First-principles data

DFT (PBE) run on Al2Ge2O7 (C2/c) finished: mean bond length between the Al site and its 5 nearest neighbours = 1.862 Å